DFT results

| compound | symmetry | case | method | remark | result |
|---|---|---|---|---|---|
| alpha-NbO2 | - | interstitial carbon atom, under the most favourable growth conditions for the dopant, Δμ_C = 0 eV relative to the elemental phase | r2SCAN with HSE06 band edges | a lower state may be missing; not converged with the cell's size; not checked against measurements | formation energy at the VBM for charge state 0 3.94 eV |
| short-circuited TiN(111)/ZrO2(001)/TiN(111) capacitor with a polar Pca2_1 film and Ti-terminated electrodes | - | 8 cation planes thick, rock-salt TiN strained to fit the film, abrupt single-domain model, polarization counted from cubic fluorite, with 1/2 O removed and 1/2 N added for each outermost cation at its top interface, polarized away from the top interface | r2SCAN+rVV10 | not checked against measurements; a band edge is near the Fermi level in r2SCAN+rVV10, so carriers may spill into the film | out-of-plane zero-field polarization of the structure at the film center, relative to cubic fluorite 45.0 μC/cm2; electric displacement field (D) at the film midplane 43.0 μC/cm2 |
| the reaction SiICH2CHCH2* → SiCH2CHCH2* + I* on Co/Si-terminated CoSi2(110) | - | - | harmonic transition-state theory on r2SCAN+rVV10//rev-vdW-DF2 | the same calculation in rev-vdW-DF2 missed its lab check on barriers; the surface itself rearranges | log10 of the rate constant of the forward reaction in s⁻¹ at 200 °C 8.1; log10 of the rate constant of the forward reaction in s⁻¹ at 300 °C 8.8; log10 of the rate constant of the forward reaction in s⁻¹ at 400 °C 9.4 |
| ferroelectric orthorhombic HfO2 | - | zirconium substituting for hafnium adjacent to titanium substituting for hafnium, Q = -2, S = 1, ~C1 | DD-PBE0 on HSE06 geometries | the electron may be partly the host's own | spin population summed over all Hf atoms 0.09 electrons; spin population summed over all O atoms 0.26 electrons; spin population summed over all Ti atoms 1.64 electrons; spin population summed over all Zr atoms 0.01 electrons |
| A-type La2O3 | - | nickel substituting for lanthanum, spin state with total moment 5 μB for defect charge +2 and 4 μB for defect charge +1 | HSE06 + one-dimensional multiphonon theory | the same atoms are lower as another defect; the spin is unsure; the carrier changes its orbital on the way; one vibration describes it poorly; the host also self-traps holes; from an extrapolated curve; such values missed their lab check badly, and real capture can be far faster | direct MPE hole capture cross section at room temperature (initial charge +1) 6.2e-17 cm²; direct MPE hole capture cross section at 150 K (initial charge +1) 1.1e-17 cm²; direct MPE hole capture cross section at 450 K (initial charge +1) 1.3e-16 cm²; hole trapping coefficient at room temperature via direct multiphonon emission, trap charge state +1 prior to capture 4.8e-10 cm³/s; activation energy of the hole capture cross section near 300 K for charge state +1 0.05 eV |
| orthorhombic Hf0.5Zr0.5O2 between W(001) electrodes with 6.0 more O per nm² | - | W atom (bonded to 1 H at 1.87 Å, 2 O at 2.03 to 2.08 Å and 6 W at 2.72 to 3.27 Å; bonded to the added H; in the electrode's outer plane that the polarization points away from) at interstitial H (0.9 Å outside the electrode's outer plane that the polarization points away from) in a stack | PBEsol ΔSCF on r2SCAN geometries | atoms' shifts narrowly missed their lab check; one small model of the interface; the stack has a lower, rebuilt form | W 4f7/2 core-electron binding energy (CEBE) from the Fermi level, with one-line calibration to experiment 31.52 eV; W 4f core-level shift (CLS) referenced to the mean binding energy within the electrode in the absence of the defect 0.47 eV; initial-state contribution to the W 4f core-level shift relative to the mean line position inside the electrode without the defect 0.59 eV; final-state shift ΔE_final(W 4f) from the defect-free electrode-interior average -0.12 eV |
| amorphous In-Ga-Zn oxide (In:Ga:Zn = 1:3:6) | - | O atom (bonded to 2 In, 1 Ga and 1 Zn; 2.99 Å from the defect) at an O vacancy (charge 0; the missing O was bonded to 3 In and 1 Zn; nearest metals In at 2.0 Å, Zn at 2.4 Å, In at 2.5 Å, In at 2.5 Å and In at 3.0 Å) | HSE06 on r2SCAN geometries | such values missed their lab check; a learned potential made the glass; it may ionize in a larger cell | ¹⁷O quadrupolar coupling constant C_Q 2.01 MHz |
| amorphous phase of In-Ga-Zn-O with 2:1:1 cation stoichiometry | - | O atom (bonded to 3 In and 1 Ga; 3.16 Å from the defect) at an O vacancy holding two H (charge 0; as two H on metals; the missing O was bonded to 3 In; nearest metals In at 1.9 Å, In at 2.1 Å, In at 2.3 Å, In at 3.1 Å and Ga at 3.4 Å) | HSE06 on r2SCAN geometries | such values missed their lab check; a learned potential made the glass | ¹⁷O quadrupolar coupling constant C_Q -2.39 MHz |
| amorphous In-Ga-Zn oxide (In:Ga:Zn = 2:1:3) | - | O atom (bonded to 2 In and 2 Zn; 3.08 Å from the defect) at an O vacancy holding one H (charge -1; as H on metal; the missing O was bonded to 3 In and 1 Zn; nearest metals In at 2.0 Å, In at 2.1 Å, Zn at 2.4 Å, Zn at 3.2 Å and Zn at 3.2 Å) | HSE06 on r2SCAN geometries | such values missed their lab check; a learned potential made the glass; it may ionize in a larger cell; metals trap two of the electrons, and in HSE06 such forms are almost never as stable as charge +1; includes a lasting rearrangement of the glass; the sign means little, as η is near 1 | ¹⁷O quadrupolar coupling constant C_Q -3.06 MHz |
| alpha-GaN | - | phosphorus substituting for nitrogen adjacent to lithium substituting for gallium, charge -1, spin 1/2, about C3v symmetry, nucleus: Ga with 4 N at 1.90 to 1.97 Å and 1 Li at 2.69 Å, 4.7 Å from the atom with the most spin, mean of 3 alike | r2SCAN on HSE06 geometries | - | ⁶⁹Ga quadrupole coupling constant -10.3 MHz; Voronoi spin population of the atom 0.005 electrons |
| CH3(ads) on Rh(211) with an initial acetylacetonate coverage of 1.7 per nm² | - | 1.78 nm² cell, acac: acetylacetonate | rev-vdW-DF2 | this method missed its lab check on clean surfaces; the clean surface's cell may differ in width | E_ads − E_ads(clean surface), positive if weaker 0.01 eV |
| gaseous NbF4(OtBu)⁺ | - | doublet, in loosely held pieces, cation of: (tert-butoxo)tetrafluoroniobium | ωB97X-D3(BJ) | - | shortest d(Nb–F) 1.842 Å; distance between the niobium and oxygen atoms 4.002 Å |
| reaction NiCp(NO)* → Ni(Cp)* + NO* on Al/Ni-terminated NiAl(110) precovered with 22.4 Ni per nm² | - | in-plane cell area 0.94 nm² | rev-vdW-DF2 | the surface itself rearranges; the layer rearranges into a higher form than its reference, and a lower one may exist | Ni-N bond length in the transition state (breaking bond) 2.23 Å; absolute value of the transition-state imaginary frequency, frozen slab 215 cm^-1; net Bader charge of the adsorbate at the transition state -0.93 e; ZPE correction to the forward barrier -0.01 eV |
| a-SiO2 (4.1 F/nm²) | - | etch step (*O)SiF3 + H2O(g) → *OH + SiF3(OH)(g) (H2O breaking the last Si-O back bond; once the site has reacted with 2 HF), Si site with initial Si-F bond lengths of 1.56, 1.57 and 1.57 Å and Si-O of 1.60 Å, cleavage of the 1.60 Å bond, 1.45 nm² surface cell | HSE06-D3(BJ)//r2SCAN+rVV10 | one edge is a state of the slab's back; one patch of a glass that a learned potential made; one site of one small amorphous model; the surface is metastable, as it has a lower form | E_LUMO of the reacted slab (E_vac = 0, any gas product removed) -1.83 eV |
| TiSi2 | Fddd | Sc migration by the vacancy mechanism, on Ti's site, paired with a vacancy of Ti, axes a < b < c | r²SCAN | not checked against measurements | impurity–vacancy binding energy (positive if attractive) 0.12 eV |
| otherwise H-covered Si(001)-2×1 | - | band of the symmetric Ge-H stretch of GeH3 bonded to Ge (one mode per cell) at the reacting site after the step Ge2H6(g) → GeH3* + GeH3* (at the two atoms of one dimer (bare Si and bare Ge)), 2.4 nm² cell | GGA-PBEsol | not checked against measurements; the product may have lower forms | out-of-plane IR intensity per cell 29 km/mol |
| H3PO4-aided Si-O hydrolysis step in aqueous etching of Al silicate (cluster model SiF3-OAl(OH)2(H2O)) | - | 3 additional explicit H₂O, etchant at 1 mol L⁻¹, associative reaction path | ωB97M-V/SMD//B3LYP-D4 | this method missed its lab check; the change with temperature is unreliable; the metal has fewer neighbors than in many solids, so may react far more easily than its film; the metal may hold too few waters; forms with a further bridge, which can be much lower, were left out | free energy of activation ΔG_act (80 °C, max. rise from reactants or any prior minimum) 47.3 kJ mol⁻¹; log10 k (Eyring, per bond, k in s⁻¹, 80 °C, 1 M etchant) 5.9; free energy of activation ΔG_act (160 °C, max. rise from reactants or any prior minimum) 50.4 kJ mol⁻¹; log10 k (Eyring, per bond, k in s⁻¹, 160 °C, 1 M etchant) 6.9 |
| bare Pt(111) | - | reaction F* + BF2* → BF3 (ligand's removal by a reducing agent's fragment; following BF3 → BF2* + F*; the grafted B is bonded to one Pt of the surface), 1.07 nm² cell | r2SCAN+rVV10 | not checked against measurements; its electronic state is in doubt; the saddle may be that of another motion | ΔE‡ 0.15 eV; reverse barrier from the adsorbed products 1.38 eV; overall reaction barrier, maximum energy rise from any state to a subsequent state, including product desorption 0.34 eV |
| amorphous phase of In-Ga-Zn-O with 4:1:1 cation stoichiometry | - | O atom (bonded to 3 In at 2.07 to 2.14 Å), melt-quench model no. 7, without defects | r²SCAN | such values missed their lab check; a learned potential made the glass | ¹⁷O quadrupolar coupling constant C_Q 4.12 MHz; electric-field-gradient (EFG) asymmetry η 0.68 |
| RhSi | Pnma, #62 | gallium substituting for rhodium, Δμi ≤ 0 and vacancy E_f ≥ 0 as the only bounds on the rich limits, no limits from other compounds | RPBE on r2SCAN geometries | not checked against measurements | Ga impurity formation energy in the Rh-rich limit, referenced to bulk Ga 2.27 eV; Ga impurity formation energy in the Si-rich limit, referenced to bulk Ga 0.69 eV |
| ferroelectric Pca2_1 Hf0.5Zr0.5O2(001) film sandwiched between W(110) electrodes under short-circuit conditions | - | 8 cation planes thick, ordered alloy, bcc W strained to fit the film, abrupt single-domain model, polarization counted from cubic fluorite, with Zr in place of all the outermost cations at its top interface | RPBE on r2SCAN+rVV10 geometries | not checked against measurements | shift in the average of the top and bottom electron barriers on switching the polarization from down to up 0.02 eV; energy difference between the two polarisation directions (upward minus downward) -0.02 J/m^2 |
| amorphous phase of In-Ga-Zn-O with 1:1:2 cation stoichiometry | - | interstitial H (charge -1) | r²SCAN | not checked against measurements; a learned potential made the glass; with the core hole its sign may differ; some sites include a lasting rearrangement of the glass; most sites probably have a lower form | site-to-site 1σ variation in the initial-state O 1s CLS for 33 sites, each an average over O within 4 Å of the defect, relative to the same atoms without the defect 0.11 eV |
| W | Im-3m, #229 | ordered alloy with Cu substituting for 1 of 16 W atoms, neutral W15Cu supercell, space group Pm-3m, uniaxial tension along [100], transverse stresses relaxed | r²SCAN | - | length of the most stretched W–W bond at 12.5% tensile strain 3.586 Å; length of the most stretched W–W bond at 13.8% tensile strain 3.614 Å; length of the most stretched W–W bond at 15% tensile strain 3.642 Å; length of the most stretched W–W bond at 16.2% tensile strain 3.662 Å; length of the most stretched W–W bond at 17.5% tensile strain 3.683 Å |
| zinc blende BeO with Mg on 4.17% of the cation sites | - | stress-free, one quasi-random Be46Mg2O48 cell | r²SCAN | not checked against measurements | relative energy with respect to the wurtzite phase 18.6 meV per formula unit |